Calculated properties

compound; space group; system; method; remark; result
cubic Cr₂InSe₄; Fd-3m; (111) facet, Cr termination above In; r2SCAN; -; WF 3.9 eV
monoclinic lanthanum orthovanadate; -; O interstitial; r2SCAN with HSE06 band edges; further charges may be stable; "0–0 transition energy for hole capture starting from charge state -2 2.92 eV; reorganisation energy λ for hole capture by a centre of charge -2 1.35 eV; average phonon energy for hole capture in charge state -2 49 meV; lower-bound estimate of the Huang–Rhys parameter S for hole trapping in charge state -2 27.3; classical activation energy for non-radiative capture of a hole by the defect with charge -2 0.46 eV; E_em (radiative h⁺ capture, initial charge -2) 1.57 eV"